Calculated properties

* CH3CH(CH3)CH(CH3)CH3(ads) on Ru(10-11): rev-vdW-DF2 (remark: this method missed its lab check on binding energies) harmonic ΔG_ads at 200 °C, 10 Pa 0.38 eV, harmonic ΔG_ads at 300 °C, 10 Pa 0.62 eV, harmonic ΔG_ads at 400 °C, 10 Pa 0.86 eV
* AlH2I(ads) on Mo(110): optB88-vdW//rev-vdW-DF2 (remark: the same calculation in rev-vdW-DF2 missed its lab check on binding energies; a bond is so stretched that an adsorbate may be little more than its pieces) harmonic ΔG_ads at 200 °C, 10 Pa -2.34 eV, harmonic ΔG_ads at 300 °C, 10 Pa -2.08 eV, harmonic ΔG_ads at 400 °C, 10 Pa -1.83 eV
* HN(CH3)2 on Si-terminated hexagonal MoSi2(10-11): optB88-vdW//rev-vdW-DF2 (remark: the same calculation in rev-vdW-DF2 missed its lab check on binding energies) harmonic ΔG_ads at 200 °C, 10 Pa 0.05 eV, harmonic ΔG_ads at 300 °C, 10 Pa 0.31 eV, harmonic ΔG_ads at 400 °C, 10 Pa 0.57 eV